DFT results

the reaction [Ni(H2O)6]²⁺ + CH3O3S⁻ ⇌ [Ni(CH3O3S)(H2O)5]⁺ + H2O in aqueous solution (ligand, in any protonation state: methanesulfonate) was studied in ωB97M-V/C-PCM//B3LYP-D4 with no outer waters (remark: the same calculation in ωB97M-V/SMD missed its lab check), where its decadic logarithm of the complexation constant at 25 °C equals 7.4.
Within ωB97M-V/C-PCM//B3LYP-D4 with no outer waters, the reaction [Cd(NH2OH)(H2O)5]²⁺ + NH2OH ⇌ [Cd(NH2OH)2(H2O)5]²⁺ in aqueous solution (ligand, in any protonation state: hydroxylamine) (remark: the same calculation in ωB97M-V/SMD missed its lab check) is found to have a decadic logarithm of the complexation constant at 25 °C of -0.3.
Within PBE0-D3(BJ)/SMD//B3LYP-D4 with no outer waters, the aqueous equilibrium [Ce(H2O)8]³⁺ + C3H2O4²⁻ ⇌ [Ce(C3H2O4)(H2O)8]⁺ (ligand, in any protonation state: malonate) (remark: the same calculation in ωB97M-V/SMD missed its lab check; the method's mean absolute error on like measurements is 8.8 log units) is found to have a decadic logarithm of the complexation constant at 25 °C of 11.0.
the aqueous equilibrium [Fe(H2O)6]³⁺ + C5HF6O2⁻ ⇌ [Fe(C5HF6O2)(H2O)4]²⁺ + 2 H2O (ligand, in any protonation state: hexafluoroacetylacetonate) was studied in LC-ωPBE-D3(BJ)/SMD//B3LYP-D4 with no outer waters (remark: the same calculation in ωB97M-V/SMD missed its lab check; the method's mean absolute error on like measurements is 8.8 log units), where its decadic logarithm of the complexation constant at 25 °C equals 12.9.
the aqueous equilibrium [Co(H2O)6]²⁺ + C10H12N2O8⁴⁻ ⇌ [Co(C10H12N2O8)(H2O)]²⁻ + 5 H2O (ligand, in any protonation state: ethylenediaminetetraacetate) was studied in LC-ωPBE-D3(BJ)/SMD//B3LYP-D4 with no outer waters (remark: the same calculation in ωB97M-V/SMD missed its lab check; the method's mean absolute error on like measurements is 8.8 log units), where its decadic logarithm of the complexation constant at 25 °C equals 46.4.
the aqueous complexation reaction In(NO3)2(H2O)4⁺ + NO3⁻ = In(NO3)3(H2O)3⁰ + H2O (ligand, in any protonation state: nitrate) was studied in LC-ωPBE-D3(BJ)/SMD//B3LYP-D4 with no outer waters (remark: the same calculation in ωB97M-V/SMD missed its lab check; the method's mean absolute error on like measurements is 8.8 log units), where its decadic logarithm of the complexation constant at 25 °C equals 1.7.
the reaction [Ga(NH3)4(H2O)2]³⁺ + NH3 ⇌ [Ga(NH3)5(H2O)]³⁺ + H2O in aqueous solution was studied in ωB97M-V/C-PCM//B3LYP-D4 with no outer waters (remark: the same calculation in ωB97M-V/SMD missed its lab check), where its decadic logarithm of the complexation constant at 25 °C equals 6.3.
Within PBE0-D3(BJ)/SMD//B3LYP-D4 with 12 explicit outer waters, the reaction [Bi(H2O)8]³⁺ + C2H3O2⁻ ⇌ [Bi(C2H3O2)(H2O)6]²⁺ + 2 H2O in aqueous solution (ligand, in any protonation state: acetate) (remark: the same calculation in ωB97M-V/SMD missed its lab check; the method's mean absolute error on like measurements is 2.2 log units; a structure keeps a stray imaginary mode) is found to have a decadic logarithm of the complexation constant at 25 °C of 5.1.
the aqueous-phase substitution reaction [Au(H2O)2]⁺ + C3H4N2 → [Au(C3H4N2)(H2O)]⁺ + H2O (ligand, in any protonation state: imidazole) was studied in DLPNO-CCSD(T)/CBS//B3LYP-D4 plus ωB97M-V/SMD solvation with no outer waters (remark: the same calculation in ωB97M-V/SMD missed its lab check; the method's mean absolute error on like measurements is 9.5 log units), where its decadic logarithm of the complexation constant at 25 °C equals 14.9.
the reaction [Al(C2H3O2)(H2O)5]²⁺ + C2H3O2⁻ ⇌ [Al(C2H3O2)2(H2O)4]⁺ + H2O in aqueous solution (ligand, in any protonation state: acetate) was studied in PBE0-D3(BJ)/SMD//B3LYP-D4 with 12 explicit outer waters (remark: the same calculation in ωB97M-V/SMD missed its lab check; the method's mean absolute error on like measurements is 2.2 log units), where its decadic logarithm of the complexation constant at 25 °C equals 2.1.
Within ωB97M-V/SMD//B3LYP-D4 with 12 explicit outer waters, the solution-phase equilibrium C6H4N3⁻ + [Hg(H2O)6]²⁺ ⇌ [Hg(C6H5N3)(OH)(H2O)]⁺ + 4 H2O (solvent: water) (ligand, in any protonation state: benzotriazole) (remark: this method missed its lab check; the method's mean absolute error on like measurements is 1.8 log units) is found to have a decadic logarithm of the complexation constant at 25 °C of 8.4 and a standard Gibbs free energy of reaction at 25 °C of -48.2 kJ mol⁻¹.
the aqueous equilibrium [Ru(C3H2O4)(H2O)4]⁺ + C3H2O4²⁻ ⇌ [Ru(C3H2O4)2(H2O)2]⁻ + 2 H2O (ligand, in any protonation state: malonate) was studied in ωB97M-V/SMD//B3LYP-D4 with no outer waters (remark: this method missed its lab check; the method's mean absolute error on like measurements is 8.1 log units), where its decadic logarithm of the complexation constant at 25 °C equals 21.7 and its standard Gibbs free energy of reaction at 25 °C equals -123.8 kJ mol⁻¹.
Within PBE0-D3(BJ)/SMD//B3LYP-D4 with 12 explicit outer waters, the aqueous equilibrium [CuF2(H2O)4] + F⁻ ⇌ [CuF3(H2O)3]⁻ + H2O (remark: the same calculation in ωB97M-V/SMD missed its lab check; the method's mean absolute error on like measurements is 2.2 log units; a structure keeps a stray imaginary mode) is found to have a decadic logarithm of the complexation constant at 25 °C of -0.8.
the aqueous equilibrium [Co(H2O)6]²⁺ + CN⁻ ⇌ [Co(CN)(H2O)5]⁺ + H2O (ligand, in any protonation state: cyanide) was studied in ωB97M-V/SMD//B3LYP-D4 with no outer waters (remark: this method missed its lab check; the method's mean absolute error on like measurements is 8.1 log units), where its decadic logarithm of the complexation constant at 25 °C equals 10.2 and its standard Gibbs free energy of reaction at 25 °C equals -58.0 kJ mol⁻¹.
Within ωB97M-V/C-PCM//B3LYP-D4 with no outer waters, the formation of [Pd(NH2OH)(H2O)3]²⁺ from [Pd(H2O)4]²⁺ and NH2OH in aqueous solution with release of H2O (ligand, in any protonation state: hydroxylamine) (remark: the same calculation in ωB97M-V/SMD missed its lab check) is found to have a decadic logarithm of the complexation constant at 25 °C of 12.5.
Within r²SCAN-D4/SMD//B3LYP-D4 with 12 explicit outer waters, the formation of [Pd(NH3)4]²⁺ from [Pd(NH3)3(H2O)]²⁺ and NH3 in aqueous solution with release of H2O (remark: the same calculation in ωB97M-V/SMD missed its lab check; the method's mean absolute error on like measurements is 1.9 log units; a structure keeps a stray imaginary mode) is found to have a decadic logarithm of the complexation constant at 25 °C of 5.4.
the aqueous complexation reaction Fe(CN)2(H2O)4⁺ + CN⁻ = Fe(CN)3(H2O)3⁰ + H2O (ligand, in any protonation state: cyanide) was studied in PBE0-D3(BJ)/SMD//B3LYP-D4 with 12 explicit outer waters (remark: the same calculation in ωB97M-V/SMD missed its lab check; the method's mean absolute error on like measurements is 2.2 log units), where its decadic logarithm of the complexation constant at 25 °C equals 7.9.
Within r²SCAN-D4/SMD//B3LYP-D4 with 12 explicit outer waters, the aqueous equilibrium [Zn(H2O)6]²⁺ + HO2⁻ ⇌ [Zn(HO2)(H2O)5]⁺ + H2O (ligand, in any protonation state: peroxide) (remark: the same calculation in ωB97M-V/SMD missed its lab check; the method's mean absolute error on like measurements is 1.9 log units) is found to have a decadic logarithm of the complexation constant at 25 °C of 4.0.
Within LC-ωPBE-D3(BJ)/SMD//B3LYP-D4 with no outer waters, the reaction [Mn(H2O)6]²⁺ + HO2⁻ ⇌ [Mn(HO2)(H2O)5]⁺ + H2O in aqueous solution (ligand, in any protonation state: peroxide) (remark: the same calculation in ωB97M-V/SMD missed its lab check; the method's mean absolute error on like measurements is 8.8 log units) is found to have a decadic logarithm of the complexation constant at 25 °C of 9.0.
the aqueous equilibrium [Au(H2O)2]⁺ + C2O4²⁻ ⇌ [Au(C2O4)(H2O)]⁻ + H2O (ligand, in any protonation state: oxalate) was studied in ωB97M-V/SMD//B3LYP-D4 with 12 explicit outer waters plus a DLPNO-CCSD(T) correction found without them (remark: the same calculation in ωB97M-V/SMD missed its lab check; the method's mean absolute error on like measurements is 2.3 log units), where its decadic logarithm of the complexation constant at 25 °C equals 6.3.
the aqueous equilibrium [Fe(H2O)6]³⁺ + C5H7O2⁻ ⇌ [Fe(C5H7O2)(H2O)4]²⁺ + 2 H2O (ligand, in any protonation state: acetylacetonate) was studied in LC-ωPBE-D3(BJ)/SMD//B3LYP-D4 with no outer waters (remark: the same calculation in ωB97M-V/SMD missed its lab check; the method's mean absolute error on like measurements is 8.8 log units), where its decadic logarithm of the complexation constant at 25 °C equals 27.8.
[MnF3(H2O)3] + F⁻ = [MnF4(H2O)2]⁻ + H2O in water was studied in LC-ωPBE-D3(BJ)/SMD//B3LYP-D4 with no outer waters (remark: the same calculation in ωB97M-V/SMD missed its lab check; the method's mean absolute error on like measurements is 8.8 log units), where its decadic logarithm of the complexation constant at 25 °C equals 14.5.
Within PBE0-D3(BJ)/SMD//B3LYP-D4 with 12 explicit outer waters, the reaction [Cr(H2O)6]³⁺ + C2H3N3 ⇌ [Cr(C2H3N3)(H2O)5]³⁺ + H2O in aqueous solution (ligand, in any protonation state: 1,2,4-triazole) (remark: the same calculation in ωB97M-V/SMD missed its lab check; the method's mean absolute error on like measurements is 2.2 log units) is found to have a decadic logarithm of the complexation constant at 25 °C of 3.7.
the solution-phase equilibrium C2H3O3⁻ + [Cu(H2O)6]²⁺ ⇌ [Cu(C2H3O3)(H2O)4]⁺ + 2 H2O (solvent: water) (ligand, in any protonation state: glycolate) was studied in LC-ωPBE-D3(BJ)/SMD//B3LYP-D4 with no outer waters (remark: the same calculation in ωB97M-V/SMD missed its lab check; the method's mean absolute error on like measurements is 8.8 log units), where its decadic logarithm of the complexation constant at 25 °C equals 9.5.